First-principles data

Task: estimate the HSE12s result for Mo<sub>3</sub>Pb intermetallic in Pm-3n.
Answer: density of states within about 0.2 eV of the Fermi level 0.469 states/eV per atom

Task: estimate the SevenNet-l3i5 (machine-learned potential) result for the scandium silicide Sc<sub>2</sub>Si in Cmcm.
Answer: formation energy -0.6 eV/atom

Task: estimate the RPA@r²SCAN result for B<sub>4</sub>AsP<sub>3</sub> in P-43m.
Answer: formation energy -0.4 eV/atom

Task: estimate the DFT-r2SCAN result for the indium gallium phosphide In<sub>4</sub>GaP<sub>5</sub> in Imm2.
Answer: hole mass (harmonic mean over directions) 0.195 m_e

Task: estimate the PET-OMat-S (machine-learned potential) result for YFe2Ga2C in P4/mmm.
Answer: volume 14 Å³/atom

Q: What does PET-OMat-S (machine-learned potential) give for Ni3Zn3Si in R-3m?
A: The volume is 13 Å³/atom.

Q: What does DFT-r2SCAN give for Ag<sub>4</sub>Al intermetallic in Immm (constrained to the Mg<sub>4</sub>Al lattice) (remark: without LO-TO splitting)?
A: The highest zone-center phonon is 76 cm-1.

Task: estimate the DFT-r2SCAN result for Ca<sub>4</sub>PCl<sub>5</sub> in C2/m (uniaxial [100] strain of +1%).
Answer: calculated band gap 2.3 eV

Task: estimate the DFT-PBEsol result for Mg<sub>4</sub>Cd<sub>2</sub>TeSe<sub>5</sub> in P1 (uniaxial [001] strain of +1%).
Answer: calculated band gap 1.6 eV

Q: What does r²SCAN+D3(BJ)-ATM give for PoCl in C2/m?
A: The volume is 31 Å³/atom.

Q: What does DFT-HSE06 give for the zinc oxide ZnO?
A: The calculated band gap is 2.3 eV.
In the lab, it shows a band gap of 3.37 eV (wurtzite, bulk).

Task: estimate the evGW0@r²SCAN result for BaSr<sub>2</sub>TiSn<sub>2</sub>O<sub>9</sub> in P3m1.
Answer: calculated band gap 5.4 eV